Simulation summary

crystal  space group  case  method  remark  result
ThP2S6  No. 84  (100) surface plane, film thickness 13.9 Å  HSE06  doubtful: it includes the strain energy of another functional's geometry  surface formation energy 0.3 J m-2
Ti5Co  No. 194  neutral V_Ti defect (12-fold site), 36-atom host supercell, Ti-rich regime  PBEsol  -  formation energy E_f 1.4 eV
Rh2Co  -  (0001) thin film, thickness ≈ 13 Å, indexed as {111} in the underlying cubic cell, Ir substituted for the outermost Rh  HSE12s  doubtful  WF 5.5 eV
TaMoS4  No. 51  two-dimensional (2D) nanosheet, layer number N = 1  rVV10  -  enthalpy of formation -1.0 eV atom⁻¹
In5Bi  No. 155  neutral O_i defect, 24-atom host supercell, In-rich regime  mBEEF  doubtful: it includes the strain energy of another functional's geometry  formation energy E_f -2.0 eV
Mn2FePt2Ni7  No. 65  neutral V_Pt defect, 24-atom supercell  HSE06  -  maximum site-projected spin moment 4.104 Bohr magnetons
BaPt2InSn  No. 2  -  r2SCAN  -  unit-cell edge length a 4.706 Å; unit-cell edge length b 4.889 Å; lattice parameter c 10.61 Å
TiMo3S5Se3  Cm  N substituting for Se (site 2 of 3), 1 in 6  PET-MAD-S 1.6 (machine-learned potential)  doubtful: it includes the strain energy of another functional's geometry  ΔE_sub 1.3 eV
La4NP2Bi  No. 63  neutral V_P defect, 32-atom supercell, referenced to the pure elements  HSE06  doubtful: it includes the strain energy of another functional's geometry  formation energy E_f 3.6 eV
Sn2OFBr  No. 67  (110) surface plane, film thickness 10.3 Å  HISS  -  E_vac − E_CBM 2.8 eV
Y5Si3  P63/mcm  Ti substituting for Y (15-fold site), 1 in 20  vdW-DF-cx  doubtful: it includes the strain energy of another functional's geometry  ΔE_sub 1.2 eV
PtAuSn4  P4/mmm  (101) surface, 11.4 Å film  r2SCAN  -  surface formation energy 0.4 J m-2
TiNb2Ge2  No. 127  -  PET-OMAD-S (machine-learned potential)  -  polycrystalline shear modulus in the Voigt-Reuss-Hill approximation 91.03 GPa; Young's modulus (Voigt–Reuss–Hill average) 229.2 GPa; c11 269.1 GPa; c12 103.2 GPa; c13 108.1 GPa; c33 249.1 GPa
zircon gadolinium vanadate  -  Cl_O defect, 1 out of 24  B3LYP  doubtful  calculated largest Eg near the Fermi energy 2.797 eV
Bi5SbSe3Te6  No. 8  two-dimensional (2D) nanosheet, layer number N = 1  SCAN+rVV10  doubtful  ionization potential (IP) 5.6 eV
Cu5Al  P-62m  (10-10) surface, 7.6 Å film  r2SCAN  -  surface formation energy 1.8 J m-2